DFT results

| crystal | symmetry | case | functional | remark | result |
|---|---|---|---|---|---|
| gas-phase reaction In(allyl)3 → In(allyl)2 + allyl | - | - | PBE0-D3(BJ) | - | shortest In-C distance to the leaving group in the reactant geometry 2.193 Å; r$_{max}$(In–C), leaving ligand, reactant 3.698 Å; total WMBO to the leaving ligand 0.86; relaxed stretching force constant of the bond being broken 162 N/m; total Bader charge of the departing ligand in the reactant complex -0.40 e; electronic dissociation energy to unrelaxed fragments 247 kJ/mol |
| reaction Mo((CH3)3CN)2(CH3)Cl* + H* → Mo((CH3)3CN)2Cl* + CH4* on Mo(110) | - | - | harmonic transition-state theory on optB88-vdW//rev-vdW-DF2 | the same calculation in rev-vdW-DF2 missed its lab check on barriers; a ligand is bound by another atom than usual; further bonds break past the saddle | log10 k$_{fwd}$ (s⁻¹ per site, unit coverages) at 200 °C 0.7; log10 k$_{fwd}$ (s⁻¹ per site, unit coverages) at 300 °C 2.8; log10 k$_{fwd}$ (s⁻¹ per site, unit coverages) at 400 °C 4.3 |
| 180° domain wall on the (010) plane of Pca2_1 Hf$_{0.5}$Zr$_{0.5}$O$_2$ | - | with the tetragonal pattern kept and the polar layers shifted by half a cell, cations ordered in planes that alternate along c, at +2% biaxial strain across the polar axis | HSE06 on r2SCAN+rVV10 geometries | not checked against measurements | domain-wall energy 214.7 mJ/m² |
| InGaZnO$_4$ in the amorphous state | - | O atom (bonded to 1 Ga and 2 Zn; 2.81 Å from the defect) at an O vacancy holding one H (charge +1; as H on metal; the missing O was bonded to 1 In, 1 Ga and 2 Zn; nearest metals Ga at 1.9 Å, Zn at 2.3 Å, Zn at 2.4 Å, In at 2.5 Å and Zn at 3.2 Å) | LAK on r2SCAN geometries | such values missed their lab check; a learned potential made the glass; the sign means little, as η is near 1 | ¹⁷O C_Q -4.39 MHz |
| amorphous gallium-zinc oxide (2:1 Ga:Zn) | - | Ga atom (with a share of the trapped electrons; neighbours O at 1.86, 1.86 and 2.10 Å; nearest metal Ga at 2.38 Å; 2.36 Å from the defect) at interstitial H (charge -1; as a hydroxyl; nearest metals Ga at 2.4 Å, Ga at 2.4 Å, Ga at 2.5 Å, Ga at 2.5 Å and Ga at 2.6 Å) | HSE06 on r2SCAN geometries | such values missed their lab check; a learned potential made the glass; metals trap two of the electrons, and in HSE06 such forms are almost never as stable as charge +1 | ⁷¹Ga C_Q 35.2 MHz; quadrupolar asymmetry 0.18 |
| ordered Ga$_{0.125}$Al$_{0.875}$N | No. 8 | interstitial Si atom, chemically ordered alloy | hybrid DFT (HSE06) | a lower state may be missing; the host's gap may be too narrow; this method missed its lab check | ε(2-/-) − E$_v$ 4.45 eV; E$_c$ − ε(2-/-) 0.78 eV |
| titanium silicide (TiSi$_2$) | No. 70 | random distribution of Ge on the Si sublattice, c = 6.2/100 per lattice site, or 9% relative to Si sites only | r2SCAN on PBEsol geometries | - | approximate Ti share of the projected DOS at the Fermi level 81 %; approximate Si share of the projected DOS at the Fermi level 16 %; approximate Ge share of the projected DOS at the Fermi level 3 % |
| m-HfO$_2$ | - | Li atom occupying a Hf lattice site, total spin moment of 3 μB in the +2 charge state and 2 μB in the +1 charge state | HSE06 + one-dimensional multiphonon theory | the same atoms are lower as another defect; the spin is unsure; the host also self-traps holes; from an extrapolated curve; such values missed their lab check badly, and real capture can be far faster | σ$_p$ (direct multiphonon, 300 K, q = +1) 5.3e-19 cm²; σ$_p$ (direct multiphonon, 150 K, q = +1) 3.7e-21 cm²; σ$_p$ (direct multiphonon, 450 K, q = +1) 5.1e-18 cm²; hole capture coefficient C$_p$ at 300 K by direct multiphonon capture, initial charge state +1 3.5e-12 cm³/s; E$_a$ of the hole-capture cross-section σ$_p$(T) around 300 K (initial charge state q = +1) 0.16 eV |
| siloxane-bridged α-quartz SiO$_2$(0001) with 3.5 HCl/nm² adsorbed on the bare surface | - | periodic surface cell, 1.44 nm² in area | HSE06//r2SCAN+rVV10 | a rebuilt layer, which a real surface needn't reach | ΔV$_{vac}$ relative to the unmodified surface, referenced to the bulk-like potential in the slab interior -0.51 eV |
| solid Y(C5Me5)2(allyl) | - | molecular crystal, space group P21/c, 4 formula units per primitive cell | r2SCAN+rVV10//rev-vdW-DF2 | the same calculation in rev-vdW-DF2 missed its lab check on differences between like compounds | sublimation energy excluding zero-point and thermal contributions 133.6 kJ/mol; ΔH$_{subl}$ at 298 K (est., static energy less 2RT) 128.6 kJ/mol |
| breakdown of CHCCHCHC already adsorbed on Al-terminated θ-CuAl$_2$(001) into co-products CCHCHC* and CH* | - | - | RPBE//rev-vdW-DF2 | not checked against measurements | reaction energy with each species adsorbed separately 0.40 eV |
| reaction GaF$_2$(NH$_2$)(g) + e⁻ → GaF$_2$⁻(g) + NH$_2$⁺(g) + e⁻ | - | - | CCSD(T)//ωB97X-D3(BJ) | not checked against measurements | thermodynamic threshold (T = 0 K) 12.04 eV |